crystal	symmetry	system	functional	frequency below which phonons contribute 50% of κ_L in 100 nm grains [cm-1]	frequency below which phonons contribute 90% of κ_L in 100 nm grains [cm-1]
CoF₆MgNi	No. 163	T/K = 300	r2SCAN+U	95	232
La₂OS₂	No. 36	T/K = 600	r2SCAN	52	207
Cr₅NiS₈	No. 10	T/K = 300	r2SCAN	88	186
MnSnTe2	R-3m	at 300 K	r2SCAN+rVV10	52	99
AlCuSSe	No. 9	T/K = 300	r2SCAN	47	138
W(PO4)F	C2/c	at 300 K	r2SCAN+U	69	276
demicheleite-(Cl) (BiClS)	-	T/K = 300	r2SCAN+rVV10	37	107
double perovskite Ba₂CoMoO₆	-	T/K = 300	r2SCAN+U	91	347
Ba3Ir2O9	R-3c	at 300 K	r2SCAN	53	152
MoO₃	No. 33	T/K = 600	r2SCAN	131	705
Al₂Se₂Te	No. 109	T/K = 600	r2SCAN+rVV10	37	139
SrFeRuO6	P312	at 300 K	r2SCAN+U	85	271
B₃BiNiO₇	No. 39	T/K = 600	r2SCAN+U	159	683
AgAlS₄Si	No. 82	T/K = 600	r2SCAN	41	240
O₆PbSb₂	No. 162	T/K = 300	r2SCAN	120	317
Ca₂O₆SnV	No. 14	T/K = 600	r2SCAN+U	92	285